According to DFT-r2SCAN, a suspended (110)-oriented film, 0.63 nm in thickness, of rhodium aluminide in Pm$\bar{3}$m, no. 221 (3-atomic-layer film with current flowing along [001] at 300 K) (remark: not checked against measurements) has a ballistic conductance per width of 6.77 G₀/nm, a ballistic conductance per cross-sectional area of 0.830 ×10¹⁵ S/m², a ratio to the bulk's ballistic conductance per area of 1.77 and a ratio to the bulk's conductivity (at the same constant relaxation time) of 1.35.
At the PBEsol on rescaled r²SCAN geometries level, a free-standing 1.32 nm thick (111) film of Rh in Fm-3m (6 atomic layers, 300 K, current along [10-1]) (remark: not checked against measurements; functionals differ widely on its moments) shows a ballistic conductance per width (Fermi level shifted by -0.2 eV) of 34.6 G₀/nm, a ballistic conductance per width (Fermi level shifted by -0.1 eV) of 34.0 G₀/nm, a ballistic conductance per width (Fermi level shifted by +0.1 eV) of 30.8 G₀/nm and a ballistic conductance per width (Fermi level shifted by +0.2 eV) of 30.7 G₀/nm.
According to PBEsol + non-self-consistent spin-orbit coupling on rescaled r²SCAN geometries, a suspended (10$\bar{1}$0)-oriented film, 0.7 nm in thickness, of ruthenium metal in P6$_3$/mmc, no. 194 (conduction along [0001] at 300 K, 6 layers of atoms, each face ending in Ru and cut 0.78 Å above the layer beneath) (remark: not checked against measurements; functionals differ widely on its moments) has a ballistic conductance per width (Fermi level shifted by -0.2 eV) of 11.5 G₀/nm, a ballistic conductance per width (Fermi level shifted by -0.1 eV) of 11.3 G₀/nm, a ballistic conductance per width (Fermi level shifted by +0.1 eV) of 10.0 G₀/nm and a ballistic conductance per width (Fermi level shifted by +0.2 eV) of 9.26 G₀/nm.
According to RPBE on rescaled r²SCAN geometries, a suspended (100)-oriented film, 0.63 nm in thickness, of molybdenum in Im$\bar{3}$m, no. 229 (thickness: 4 atomic layers, top-side adsorbate: ordered N at 10.1 atoms/nm², temperature: 300 K, transport direction: [011]) (remark: not checked against measurements; functionals differ widely on its moments) has a ballistic conductance per width of 10.4 G₀/nm, a ballistic conductance per cross-sectional area of 1.27 ×10¹⁵ S/m², a ratio to the bulk's ballistic conductance per area of 1.09, a ratio to the bulk's conductivity (at the same constant relaxation time) of 0.529, a share of the ballistic conductance in the majority spin channel of 55 % and a ratio to the clean film's ballistic conductance (along the same crystal direction) of 1.06.
According to RPBE on rescaled r²SCAN geometries, a suspended (111)-oriented film, 1.07 nm in thickness, of nickel monoaluminide in Pm$\bar{3}$m, no. 221 (13 atomic layers thick, Al-terminated top and bottom, top side covered with 7.1 ordered F adatoms per nm², current in the [1$\bar{2}$1] direction at 300 K) (remark: not checked against measurements) has a ballistic conductance per width of 9.42 G₀/nm, a ballistic conductance per cross-sectional area of 0.668 ×10¹⁵ S/m², a ratio to the bulk's ballistic conductance per area of 0.658, a ratio to the bulk's conductivity (at the same constant relaxation time) of 0.552 and a ratio to the clean film's ballistic conductance (along the same crystal direction) of 0.953.
According to DFT-r2SCAN, a suspended (001)-oriented film, 0.62 nm in thickness, of Ru$_2$Si in Pnma, no. 62 (10-atomic-layer slab, both surfaces Si-terminated, unrelaxed spacing of 0.24 Å to the subsurface Ru layer, T = 300 K, transport along [010]) (remark: not checked against measurements) has a ballistic conductance per width of 4.83 G₀/nm, a ballistic conductance per cross-sectional area of 0.607 ×10¹⁵ S/m², a ratio to the bulk's ballistic conductance per area of 0.806 and a ratio to the bulk's conductivity (at the same constant relaxation time) of 0.693.
At the RPBE on rescaled r²SCAN geometries level, a free-standing 1.75 nm thick (0001) film of MoP in P-6m2 (11 atomic layers, both faces Mo-terminated, with 5.5 O atoms/nm² adsorbed in an ordered layer on the top face, 300 K, current along [1-100]) (remark: not checked against measurements) shows a ballistic conductance per width (Fermi level shifted by -0.2 eV) of 12.3 G₀/nm, a ballistic conductance per width (Fermi level shifted by -0.1 eV) of 12.3 G₀/nm, a ballistic conductance per width (Fermi level shifted by +0.1 eV) of 12.0 G₀/nm and a ballistic conductance per width (Fermi level shifted by +0.2 eV) of 12.1 G₀/nm.
At the RPBE on rescaled r²SCAN geometries level, a free-standing 1.77 nm thick (110) film of Ir in Fm-3m (13 atomic layers, 300 K, current along [001]) (remark: not checked against measurements) shows a ballistic conductance per width of 27.5 G₀/nm, a ballistic conductance per cross-sectional area of 1.19 ×10¹⁵ S/m², a ratio to the bulk's ballistic conductance per area of 0.594 and a ratio to the bulk's conductivity (at the same constant relaxation time) of 0.356.
At the RPBE on rescaled r²SCAN geometries level, a suspended (111)-oriented film, 3.01 nm in thickness, of ruthenium aluminide in Pm$\bar{3}$m, no. 221 (thickness 35 atomic layers, two Al-terminated surfaces, T = 300 K, I ∥ [10$\bar{1}$]) (remark: not checked against measurements) shows a ballistic conductance per width (Fermi level shifted by -0.2 eV) of 39.5 G₀/nm, a ballistic conductance per width (Fermi level shifted by -0.1 eV) of 35.8 G₀/nm, a ballistic conductance per width (Fermi level shifted by +0.1 eV) of 31.9 G₀/nm and a ballistic conductance per width (Fermi level shifted by +0.2 eV) of 27.3 G₀/nm.
According to PBEsol on rescaled r²SCAN geometries, a suspended (110)-oriented film, 1.82 nm in thickness, of tungsten disilicide in I4/mmm, no. 139 (8-atomic-layer film with current flowing along [1$\bar{1}$$\bar{1}$] at 300 K) (remark: not checked against measurements) has a ballistic conductance per width (Fermi level shifted by -0.2 eV) of 10.2 G₀/nm, a ballistic conductance per width (Fermi level shifted by -0.1 eV) of 9.51 G₀/nm, a ballistic conductance per width (Fermi level shifted by +0.1 eV) of 8.04 G₀/nm and a ballistic conductance per width (Fermi level shifted by +0.2 eV) of 7.01 G₀/nm.
At the PBEsol on rescaled r²SCAN geometries level, a suspended (100)-oriented film, 0.71 nm in thickness, of cobalt disilicide in Fm$\bar{3}$m, no. 225 (5 atomic layers thick, Si-terminated top and bottom, top side covered with 7.1 ordered Cl adatoms per nm², current in the [001] direction at 300 K) (remark: not checked against measurements) shows a ballistic conductance per width of 6.90 G₀/nm, a ballistic conductance per cross-sectional area of 0.755 ×10¹⁵ S/m², a ratio to the bulk's ballistic conductance per area of 0.937, a ratio to the bulk's conductivity (at the same constant relaxation time) of 0.676 and a ratio to the clean film's ballistic conductance (along the same crystal direction) of 0.924.
According to DFT-r2SCAN, a suspended (111)-oriented film, 1.81 nm in thickness, of tantalum metal in Im$\bar{3}$m, no. 229 (19-atomic-layer film with current flowing along [10$\bar{1}$] at 300 K) (remark: not checked against measurements; magnetic here, unlike the bulk, perhaps spuriously; functionals differ widely on its moments) has a ballistic conductance per width (Fermi level shifted by -0.2 eV) of 18.6 G₀/nm, a ballistic conductance per width (Fermi level shifted by -0.1 eV) of 16.0 G₀/nm, a ballistic conductance per width (Fermi level shifted by +0.1 eV) of 14.7 G₀/nm and a ballistic conductance per width (Fermi level shifted by +0.2 eV) of 13.6 G₀/nm.
At the RPBE on rescaled r²SCAN geometries level, a suspended (111)-oriented film, 1.24 nm in thickness, of copper in Fm$\bar{3}$m, no. 225 (thickness: 6 atomic layers, top-side adsorbate: ordered O at 9 atoms/nm², temperature: 300 K, transport direction: [10$\bar{1}$]) (remark: not checked against measurements; functionals differ widely on its moments) shows a ballistic conductance per width (Fermi level shifted by -0.2 eV) of 12.0 G₀/nm, a ballistic conductance per width (Fermi level shifted by -0.1 eV) of 12.4 G₀/nm, a ballistic conductance per width (Fermi level shifted by +0.1 eV) of 12.4 G₀/nm and a ballistic conductance per width (Fermi level shifted by +0.2 eV) of 13.5 G₀/nm.
At the RPBE on rescaled r²SCAN geometries level, a free-standing 1.06 nm thick (110) film of IrAl in Pm-3m (5 atomic layers, with 7.9 O atoms/nm² adsorbed in an ordered layer on the top face, 300 K, current along [1-10]) (remark: not checked against measurements) shows a ballistic conductance per width (Fermi level shifted by -0.2 eV) of 3.90 G₀/nm, a ballistic conductance per width (Fermi level shifted by -0.1 eV) of 4.01 G₀/nm, a ballistic conductance per width (Fermi level shifted by +0.1 eV) of 3.92 G₀/nm and a ballistic conductance per width (Fermi level shifted by +0.2 eV) of 3.84 G₀/nm.
According to RPBE on rescaled r²SCAN geometries, a free-standing 0.68 nm thick (110) film of MoSi2 in I4/mmm (3 atomic layers, with 5.6 Cl atoms/nm² adsorbed in an ordered layer on the top face, 300 K, current along [1-10]) (remark: not checked against measurements) has a ballistic conductance per width (Fermi level shifted by -0.2 eV) of 2.77 G₀/nm, a ballistic conductance per width (Fermi level shifted by -0.1 eV) of 4.06 G₀/nm, a ballistic conductance per width (Fermi level shifted by +0.1 eV) of 4.63 G₀/nm and a ballistic conductance per width (Fermi level shifted by +0.2 eV) of 4.29 G₀/nm.
According to DFT-PBEsol, a free-standing 0.43 nm thick (10-10) film of Co in P63/mmc (4 atomic layers, both faces Co-terminated and cut 0.71 Å above the next layer, 300 K, current along [0001]) (remark: not checked against measurements) has a ballistic conductance per width of 7.03 G₀/nm, a ballistic conductance per cross-sectional area of 1.28 ×10¹⁵ S/m², a ratio to the bulk's ballistic conductance per area of 0.925, a ratio to the bulk's conductivity (at the same constant relaxation time) of 0.855 and a share of the ballistic conductance in the majority spin channel of 32 %.